Simulation summary

1. tetragonal Ta-V-Pd compound TaV<sub>3</sub>Pd<sub>4</sub> in I4mm, #107: PET-OMat-S (machine-learned potential) shear sound speed (polycrystalline) 1.793 km/s, Debye temperature (elastic) 245.4 K
2. trigonal scandium sesquiselenide in P-3m1, #164, two-dimensional (2D) nanosheet, 2L: r²SCAN+D3(BJ) CBM depth below vacuum 4.96 eV
3. monoclinic InSeS in P2<sub>1</sub>/c, #14, Cd<sub>In</sub> defect, substituted fraction x = 1/8: PBEsol substitution energy E<sub>sub</sub> 0.93 eV
4. trigonal strontium platinum silicide SrPt<sub>2</sub>Si in P3<sub>2</sub>12, #153, La<sub>Sr</sub> defect, substituted fraction x = 1/9: mBEEF (remark: doubtful: it includes the strain energy of another functional's geometry) substitution energy E<sub>sub</sub> -0.79 eV
5. (110)-oriented tetragonal Mn-Fe-Ni compound MnFe<sub>3</sub>Ni surface in I4mm, #107, film thickness 7.9 Å: HSE06 (remark: doubtful: it includes the strain energy of another functional's geometry) specific surface energy 1.69 J/m2
6. Pt-Ag-Zn compound PtAg<sub>3</sub>Zn<sub>4</sub>, (110) surface slab, ~8 Å thick, outermost Ag replaced by Cu: r2SCAN electronic density of states near the Fermi level (within about 0.2 eV) 0.296 states/eV per atom
7. trigonal VSiC<sub>2</sub> in P3m1, #156, Vac<sub>C</sub><sup>0</sup> defect (site 1 of 6), calculated in a cell of 48 atoms: r2SCAN electronic density of states near the Fermi level (within about 0.4 eV) 0.367 states/eV per atom
8. AlN in Fm-3m, Mo substituting for Al, 1 in 27: WC (remark: doubtful: it includes the strain energy of another functional's geometry) substitution energy E<sub>sub</sub> 4.32 eV
9. tetragonal sodium beryllium arsenide NaBe<sub>4</sub>As<sub>3</sub> in P4/mmm, #123, V<sub>As</sub><sup>0</sup> defect (4-fold site), supercell size: 64 atoms, reference: pure elements: PBEsol defect formation energy 2.55 eV
10. (11-20)-oriented trigonal Mn-Rh-Ga compound MnRh<sub>3</sub>Ga<sub>2</sub> surface in P-3m1, #164, film thickness 6.3 Å: PBEsol specific surface energy 1.96 J/m2
11. (001)-oriented orthorhombic calcium chromium nitride Ca<sub>3</sub>CrN<sub>3</sub> surface in Cmcm, #63, film thickness 12.5 Å: MS-B86bl (remark: doubtful) net magnetic moment μ 0.14 μB per atom
12. (110)-oriented tetragonal Ta-Mo compound TaMo<sub>2</sub> surface in P4/mmm, #123, film thickness 4.5 Å: LDA (remark: doubtful: it includes the strain energy of another functional's geometry) specific surface energy 3.13 J/m2